With rVV10, we obtain for an atomically thin sheet of Sc4SeTe5 [Cm, no. 8] (1 layer) a cleavage energy of 0.4 J/m².

With PBE, we obtain for the (010) surface of TiMo2 [Fmmm] (9.1 Å film) an average nearest-neighbor distance of 2.686 Å, a separation of the film's two opposite outermost atomic planes of 6.864 Å and a closest atom–atom distance of 2.641 Å.

With r²SCAN+rVV10, we obtain for ZrSeS2 [Pm, no. 6] (remark: doubtful) an average electron effective mass of 0.73 mₑ.

With PW91, we obtain for the yttrium niobate (001) surface [P2/c, no. 13] (7.9 Å film) a VBM depth below vacuum of 7.1 eV.